Calculated properties

With r2SCAN+rVV10, we obtain for the band of the symmetric C-H stretch of CH3 bonded to C (2 modes per cell) at the reacting site after the step Ru(dmbd)(CO)3 → Ru(dmbd)(CO)2* + CO* (dmbd = 2,3-dimethylbutadiene) on pristine Al(111) (simulation cell of 1.1 nm²) (remark: such values missed their lab check in r2SCAN+rVV10; the product may have lower forms) a mean harmonic wavenumber weighted by IR intensity of 3009 cm^-1, a 0→1 transition wavenumber (Morse oscillator estimate) of 2881 cm^-1 and a harmonic vibrational frequency upon H-to-D isotopic substitution of 2165 cm^-1.
Calculations on the ligand transfer F* + Al(CH3)3 → CH3* + AlF(CH3)2, which hands CH3 to a top Al atom (originally bonded to 6 F; already with 1 CH3 in place of as many F) on α-AlF<sub>3</sub>(01-12) at the hexacoordinated surface site (cell area 1.92 nm²) with rev-vdW-DF2//r2SCAN+rVV10 (remark: not checked against measurements; the ligand ends on another atom) yield an energy of reaction between the separated reactants and the separated products of 0.67 eV.
Calculations on a Ga atom (neighbours O at 1.86, 1.87 and 1.88 Å; H at 1.58 Å; nearest metal Ga at 3.03 Å; 1.58 Å from the defect) at an O vacancy holding one H (charge -1; as H on metal; the missing O was bonded to 1 In and 2 Ga; nearest metals Ga at 1.8 Å, Ga at 2.0 Å, In at 2.5 Å, Zn at 3.3 Å and Ga at 3.4 Å) in amorphous mixed oxide of indium, gallium and zinc in the atomic proportions 1:4:1 with LAK on r2SCAN geometries (remark: such values missed their lab check; a learned potential made the glass; it may ionize in a larger cell; metals trap two of the electrons, and in HSE06 such forms are almost never as stable as charge +1) yield a C_Q (e²qQ/h) of ⁷¹Ga of 21.4 MHz and an electric field gradient asymmetry parameter of 0.31.
Calculations on molybdenum-doped Zn<sub>2</sub>SnO<sub>4</sub> (P<sub>4122</sub>) with Mo substituting on 3.12% of Zn sites (7.7×10²⁰ cm⁻³) (neutral dopant in a periodic supercell, site coordinated by 6 O, undoped r2SCAN lattice parameters, without SOC) with TASK on r2SCAN geometries (remark: the same calculation in HSE06 missed its lab check) yield a Fermi level with the valence band maximum set to zero of 3.766 eV, an energy upshift ΔE of the fundamental absorption edge of 0.858 eV, an electron optical mass of 0.424 m₀ and a bare plasma energy of 1.58 eV.
With RPBE, we obtain for a 6-atom Zn cluster on Ru(0001), with a quarter layer of O in hcp hollows (2×2) (unreacted with the surface) (remark: the same calculation in r2SCAN+rVV10 missed its lab check; a larger cell may hold a lower, longer shape; rests on an intact structure that is metastable against reacting with the surface) an E<sub>upright</sub>/heaped − E<sub>flat</sub> of 0.42 eV.
Calculations on a manganese interstitial defect (Mn<sub>i</sub>) in aluminum antimonide (AlSb) (Δμ<sub>i</sub> = 0 for all elements, relative to the elemental phases) with HSE (remark: a lower state may be missing; a hybrid suits this metal reservoir poorly; not checked against measurements) yield a defect formation energy at mid-gap of 1.29 eV, a stable charge state q at midgap E<sub>F</sub> of 1 e, an E<sub>f</sub>(q = +2, E<sub>F</sub> = E<sub>VBM</sub>) of -0.41 eV and an E<sub>f</sub>(q = +1, E<sub>F</sub> = E<sub>VBM</sub>) of 0.41 eV.
Calculations on a substitutional manganese impurity at the boron site (Mn<sub>B</sub>) in c-BN (charge 0, spin 2, about D2d symmetry, nucleus: Mn with 4 N at 1.81 to 1.82 Å, part of the defect and with the most spin) with PBEsol on HSE06 geometries (remark: transition-metal guests' couplings missed their lab check; the ground state is unsure; the orbital term is left out, and may be large) yield a ⁵⁵Mn isotropic hyperfine coupling constant of -63.4 MHz and a dipolar part T of the ⁵⁵Mn hyperfine interaction (A∥ = a<sub>iso</sub> + 2T) of 7.28 MHz.
Calculations on the gas-phase dissociative ionization e⁻ + BBr3(NHMe2) → BBr2(NHMe2)⁺ + Br + 2 e⁻ with CCSD(T)//ωB97X-D3(BJ) (remark: not checked against measurements) yield a thermochemical threshold at 0 K of 9.45 eV.
Calculations on interstitial N in the subsurface of Si/Ti-terminated TiSi(210) (axes b < c < a, the most weakly bound atom of an adsorbed layer of 10.3 N atoms/nm² (10 per cell), with the others left on the surface, most stable site 2.15 to 4.3 Å deep) with rev-vdW-DF2 (remark: this method missed its lab check on pure metals; the layer reconstructs the surface, and other reconstructions may be lower; reference state: metastable, as a structure with one of the layer's atoms under the surface lies lower) yield a ΔE relative to on-surface N of 0.58 eV.
With HSE, we obtain for interstitial O near the interface of ZrO2/SiO2 on Si(001) (2.3 Å into the amorphous SiO2 from interface 3, the second interface of SiO2 with ZrO2, bonded to 1 O + 1 Si at charge 0, Fermi level at the VBM of Si, against O2 molecules) (remark: one site in one model; not checked against measurements) a formation energy, charge state 0 of 0.56 eV.
Calculations on a complex of a vacant oxygen site and a substitutional hafnium impurity at the gallium site (Va<sub>O</sub>–Hf<sub>Ga</sub>) in beta-Ga<sub>2</sub>O<sub>3</sub> [C2/m] (on a 6-coordinated Ga (⟨Ga–O⟩ = 2.00 Å) and a 4-coordinated O (⟨O–Ga⟩ = 2.01 Å), M = 1 μB (q = +2) and 0 μB (q = +1), metastable structure at q = +2, +1) with r²SCAN (remark: one charge is never the lowest (negative U); the pair isn't bound at some charges; such energies were too low in their lab check) yield a vertical transition energy for radiative electron capture, initial charge state +2 of 0.48 eV and a vertical excitation energy from the defect level to the CBM, initial charge state +1 of 2.70 eV.
With CCSD(T) with measured sublimation enthalpies, we obtain for the reaction W(C6H6)2(g) + 15/2 O2(g) → W(s) + C6H6(g) + 6 CO2(g) + 3 H2O(g) a ΔH(298 K) of reaction of -34.94 eV.